Simulation summary

[RPBE//r²SCAN+rVV10] H-covered Si(001)-2×1, with its top two layers of Ge, reaction H* + H* → H2(g) (recombinative desorption; both atoms leave one Ge atom) with both atoms from the first of two neighbouring top atoms that aren't dimerised (GeH-H and GeH-H), 2.36 nm² cell (remark: not checked against measurements; includes a rearrangement after desorption): desorption energy of the gaseous product = -0.49 eV
[DFT-PBEsol] Chevrel phase LiMo6S8, r2SCAN structure: ballistic conductance per unit area across the (0001) plane = 0.255 ×10¹⁵ S/m², ballistic conductance per unit area across the (10-10) plane = 0.214 ×10¹⁵ S/m², ballistic conductance per unit area across the (11-20) plane = 0.212 ×10¹⁵ S/m², ballistic conductance per unit area across the (10-11) plane = 0.224 ×10¹⁵ S/m²
[HSE06 ΔSCF on r²SCAN geometries] wurtzite AlN, In-on-Al substitution, charge 0, atom: Al with 4 N at 1.89 to 1.92 Å, 5.0 Å from the defect (remark: such values missed their lab check, which had only other elements): Al 2p core-level binding energy shift from the defect-free crystal = 0.09 eV
[LAK on r²SCAN geometries] amorphous oxide of In and Ga in the atomic ratio 1:5, O atom (bonded to 2 In and 2 Ga; 2.96 Å from the defect) at an O vacancy (charge 0; the missing O was bonded to 2 In and 2 Ga; nearest metals In at 2.0 Å, In at 2.0 Å, Ga at 2.1 Å, Ga at 2.5 Å and Ga at 3.1 Å) (remark: such values missed their lab check; a learned potential made the glass): C_Q (e²qQ/h) of ¹⁷O = 3.51 MHz
[scalar-relativistic CCSD(T)] beryllium–hafnium neutral-atom pair in isolation, lowest electronic state found, spin-unrestricted (remark: unlike r2SCAN's): net number of unpaired spins at a separation of 0.25 Å = 2, net number of unpaired spins at a separation of 0.3 Å = 0.00
[HSE06 (relaxed in HSE06) + transition-state theory with r²SCAN prefactors] vacant O site in amorphous In–Ga oxide (In:Ga = 3:1), 180-atom sample no. 3 (remark: a learned potential made the glass; not checked against measurements): Ea from an Arrhenius fit of the defect diffusivity over 100–400 °C, charge state +2 = 1.28 eV, log10 of the diffusion pre-exponential factor D0 in cm²/s, charge state +2, 100 to 400 °C = -1.2
[rev-vdW-DF2//r²SCAN+rVV10] fluorinated rutile SnO2(110), with 4.7 terminal F and 4.7 bridging F per nm², after replacing 1.6 O per nm² by 2 F each, removal of one surface atom as SnF4(g), 1.29 nm² cell (remark: not checked against measurements; a rebuilt layer, which a real surface needn't reach; an upper bound; sensitive to the slab's thickness): removal energy at the easiest site found, with any ligands taken from the surface = 2.58 eV
[RPBE-D3//r²SCAN+rVV10] NH adsorbed on the hydroxylated α-Al2O3 (0001) surface (15.3 bridging OH nm⁻²), coverage 0.73 per nm², intact (remark: not checked against measurements; at best metastable, as a reacted form is lower in r2SCAN+rVV10): adsorption energy, negative when adsorption is favourable = -0.56 eV
[rev-vdW-DF2] bare (-111) surface of the monoclinic polymorph of HfO2, ordered monolayer of the thiol C11H24S (R-SH → RS* + H*, R = undecyl, H* on a surface anion), 4.58 molecules per nm², 2 per cell (remark: this kind of calculation missed its lab check; protons moved, so the layer isn't quite the equation's product): molecular layer thickness, taken as the vertical distance from the uncoated surface's top atom to the layer's top atom, H not counted = 11.7 angstrom
[ωB97M-V/SMD//B3LYP-D4] aqueous cleavage of the Sn-O bond of Sn(OH)3-OZn(OH)(H2O)2 (a cluster model of an oxide of In, Ga, Zn or Sn, such as IGZO or ITO) by H3PO4, 3 further explicit waters, etchant at 1 mol/L, a path on which the metal first binds the new group (remark: this method missed its lab check; in ωB97M-V/SMD it lies below a neighboring minimum, so is no barrier from that side; includes the metal's uptake of water; the metal may hold too few waters; forms with a further bridge, which can be much lower, were left out): relative free energy of the second transition structure (H transfer) at 25 °C, with the sum of the isolated reactants set to zero = -110.5 kJ/mol
[DFT-PBEsol] Cu (Fm-3m), W solute atom at the (100) surface, unreconstructed, with the step along [011], on the vicinal (9 -1 1) surface with terraces 11.4 Å wide, one W per 7.6 Å of step, with W as an adatom on the terrace: W magnetic moment = 1.8 μB
[RPBE] F atom adsorbed on H-terminated Ru(0001) (one H per fcc hollow), coverage 0.99 per nm² (remark: not checked against measurements; at best metastable, as a reacted form is lower in r2SCAN+rVV10): adsorption energy, negative when adsorption is favourable = -2.61 eV, Ead referenced to 0.5 F2 = -1.62 eV
[ωB97M-V//PBE0-D3(BJ)] gas-phase reaction Zn(NMe2)(OiPr) → Zn(OiPr) + NMe2 (remark: not checked against measurements): bond dissociation enthalpy (BDE) at 298 K = 280.6 kJ/mol, reaction Gibbs energy, ΔrG, at T = 298 K and p = 1 bar = 230 kJ/mol, reaction Gibbs energy, ΔrG, at T = 500 K and p = 1 bar = 193 kJ/mol, reaction Gibbs energy, ΔrG, at T = 700 K and p = 1 bar = 157 kJ/mol
[scalar-relativistic LDA] an isolated pair of neutral W and Pt atoms, lowest electronic state found, relative to the separate atoms (remark: not checked against measurements): interatomic potential energy U(r) at r = 1 Å = 292.8 eV
[scalar-relativistic CCSD(T)] beryllium–barium neutral-atom pair in isolation, lowest electronic state found, relative to the separate atoms (remark: not checked against measurements; less sure, as one determinant describes the pair poorly): interatomic potential energy U(r) at r = 0.5 Å = 519.6 eV, interatomic potential energy U(r) at r = 1.3 Å = 20.74 eV, interatomic potential energy U(r) at r = 1.4 Å = 14.72 eV, interatomic potential energy U(r) at r = 1.5 Å = 10.68 eV, interatomic potential energy U(r) at r = 1.6 Å = 7.946 eV, interatomic potential energy U(r) at r = 1.8 Å = 4.727 eV
[DFT-HSE06] substitutional fluorine impurity (F_O) in amorphous InGaZnO4 prepared by melt quenching at 270 K/ps, at an O site originally bonded to Ga at 1.88 Å, In at 2.08 Å, Zn at 2.28 Å, In at 2.36 Å (remark: a learned potential made the glass; not checked against measurements; one site in one model): O vacancy filling energy relative to ½F2 (q = 0 empty, q = +1 filled, EF at the CBM, negative if exothermic) = -3.79 eV, O vacancy filling energy relative to ½F2 (q = +2 empty, q = +1 filled, EF at the CBM, negative if exothermic) = -4.33 eV